Computed values

crystal  symmetry  system  method  remark  result
Ni2PtF8  C2/m  -  r2SCAN+rVV10  not the ground state  volume per atom 11.5 Å³/atom
Mg2Cd3S5  R-3m  (11-20) surface, 7.5 Å film  GGA-PBEsol  -  IP 5.18 eV